Simulation summary

| formula | system | theory | remark | isotropic component of the aluminum-27 hyperfine interaction [MHz] | ²⁷Al dipolar hyperfine coupling b (A∥ = a_iso + 2b) [MHz] |
|---|---|---|---|---|---|
| theta-Al2O3 | Mg–Ga complex (MgAl–GaAl), charge +1, spin 1, on the Al site with 4 O at a mean 1.77 Å and the Al site with 6 O at a mean 1.93 Å, about C1 symmetry, nucleus: Al with 4 O at 1.73 to 1.83 Å, 1.83 Å from the atom with the most spin | r²SCAN on HSE06 geometries | the isotropic part lacks core polarization | -10.1 | 0.38 |